Simulation summary

r2SCAN on HSE06 geometries predicts that the (Ga$_{\mathrm{Si}}$ + Va$_{\mathrm{Si}}$) complex in diamond cubic Si (charge -1, spin 1, about C3v symmetry, nucleus: Si with 3 Si at 2.37 Å, with the most spin, mean of 3 alike) (remark: the isotropic part lacks core polarization) has a ²⁹Si isotropic hyperfine coupling constant of -235 MHz and an A$_{dip}$(²⁹Si) (A∥ = A$_{iso}$ + 2A_dip) of -18.6 MHz. r2SCAN on HSE06 geometries gives the P$_{\mathrm{Si}}$ defect in β-Si$_3$N$_4$ in P6$_3$/m (charge -2, spin 1/2, about C1 symmetry, nucleus: N with 2 Si at 1.64 Å, 2.45 Å from the atom with the most spin) (remark: this charge is never the stable one; in a test radical the isotropic part was over 25% off the all-electron value) a ¹⁴N Fermi contact hyperfine constant of 40.2 MHz and a ¹⁴N anisotropic hyperfine constant b (A∥ = a + 2b) of 4.68 MHz.